In2K2O6Ru in C2/m was studied in DFT-r2SCAN, where its magnetic moment equals 0.18 μ_B/atom.

YRhP in P213 was studied in DFT-r2SCAN, where its Vzz at the Y nucleus equals 3.50 ×10²¹ V/m², its ηQ(Y) equals 0.00, its Vzz at the Rh nucleus equals 6.35 ×10²¹ V/m², its ηQ(Rh) equals 0.00, its Vzz at the P nucleus equals -0.17 ×10²¹ V/m² and its ηQ(P) equals 0.00.

Al2Br8GaK in R-3 was studied in r2SCAN+rVV10 shifted to the HSE06 gap, where its ordinary index no at 589 nm (E ⊥ c) equals 1.89 and its refractive index for 589 nm light polarised parallel to the c-axis equals 1.88.

Within r2SCAN+rVV10 shifted to the HSE06 gap, C14H15BrO3 in P21 is found to have a direct optical absorption onset E_onset at 1 μm⁻¹ of 4.18 eV, a calculated onset–gap separation (E_onset − E_gap) of 0.01 eV, a direct optical absorption onset E_onset at 10 μm⁻¹ of 4.52 eV, a direct contribution to the absorption coefficient at 589 nm of 0.00 per μm and an ideal solar cell efficiency for a 0.5 μm thick absorber with direct absorption only of 0.0 %.

Ag3Ga3Se8Si in P-4 was studied in r2SCAN+rVV10, where its elastic stiffness C16 equals 0.6 GPa.

BaF8LiNp in I-4 was studied in DFT-r2SCAN, where its calculated band gap equals 0.75 eV.

PbGa2I2Br2 in C2/m was studied in r2SCAN+rVV10 shifted to the HSE06 gap, where its refractive index for 589 nm light polarised at an angle of 44° to the a-axis equals 2.54, its refractive index n along [010] at λ = 589 nm equals 2.74 and its refractive index at 589 nm at 14° to the c axis equals 2.76.

InMg3Pt2 in Cmmm was studied in DFT-r2SCAN, where its hyperbolic window width equals 0.00 eV and its mean imaginary dielectric constant ε₂ due to interband transitions at wavelengths of 800 to 2500 nm equals 44.

Within DFT-r2SCAN, MoGaB in Cmcm is found to have a ρλ along the worst axis of 46.8 ×10⁻¹⁶ Ω m².

Within r2SCAN shifted to the HSE06 gap+SOC, BiInPd2Ti2 in I-42d is found to have an ordinary index no at 589 nm (E ⊥ c) of 4.22 and a refractive index for 589 nm light polarised parallel to the c-axis of 4.09.

Within DFT-r2SCAN, C2LuNi in Amm2 is found to have a shear modulus of 109 GPa, a Young's modulus (Y) of 272 GPa, a transverse contraction ratio of 0.25, a crystal density of 9.37 g/cc, a bulk modulus B of 167 GPa and a Ranganathan–Ostoja-Starzewski anisotropy index of 0.47.

BiCs2SbSr2 in P4mm was studied in r2SCAN+rVV10, where its E_hull equals 0.0 meV per atom, its cohesive energy (E_coh) equals 2.75 eV/atom, its crystal density equals 4.44 g/cc and its formation enthalpy with spin-orbit coupling equals -0.948 eV/atom.

Within DFT-r2SCAN, CuPt14Ta in P4/mmm is found to have a CIELAB lightness L* of 87, a color coordinate a* of 0.00, a CIE 1976 b* coordinate of 2 and a chroma in the CIE L*a*b* colour space of 2.

Within DFT-r2SCAN, MgRh5 in Cmmm is found to have a calculated band gap of 0.00 eV.

Rh2S3 in R-3 was studied in DFT-HSE06, where its calculated band gap equals 0.73 eV. Experimentally, Rh2S3 (orthorhombic, Pbcn) has a band gap of 0.8 eV (thermal gap).

Ni4Sb2Y in P42/mnm was studied in DFT-r2SCAN, where its density of states at the Fermi level equals 0.65 per eV per atom.